Computed values

- NaAsF<sub>4</sub> in R-3m: PET-MAD-S 1.6 (machine-learned potential) second-order elastic constant C<sub>44</sub> 34.18 GPa
- In<sub>3</sub>GaAlSb<sub>5</sub> in Cm: revPBE+D3(BJ) calculated bandgap 0.00 eV
- CdSnO<sub>3</sub> (cadmium metastannate) in R32, -1.5% biaxial strain in the (0001) plane: PBEsol V/N 12.7 Å³/atom
- InGaAl2N4 in P-42m, +6.75% shear strain between [110] and [001]: PET-OMat-S+D3(BJ) (machine-learned potential) elastic strain energy 22.50 meV per atom, shear stress component 8.941 GPa
- moncheite (platinum ditelluride), -2% biaxial strain in the (10-10) plane: rev-vdW-DF2 (remark: without LO-TO splitting) highest Γ-point phonon frequency 169 1/cm
- WHfSTe3 in P-3m1, on the lattice of WMoSTe3: rev-vdW-DF2 density of states N(E) averaged over approximately E<sub>F</sub> ± 0.4 eV 0.486 states/eV per atom
- ordered GeS<sub>0.5</sub>Te<sub>0.5</sub> in R3m, +1% biaxial strain in the (10-10) plane: PBEsol lattice parameter c 19.90 Å, volumetric mass density 5.574 g/cc, average distance from each atom to its closest neighbor 2.673 Å, minimum first-shell distance around Ge 2.558 Å, longest Ge bond length in the first coordination shell 2.907 Å, out-of-plane strain ε<sub>⊥</sub> for the (10-10) orientation -0.640 %
- GaAlO<sub>3</sub> in R3c, -1% uniaxial strain along [1-100]: MACE-MPA-0 (machine-learned potential) V/N 9.3 Å³/atom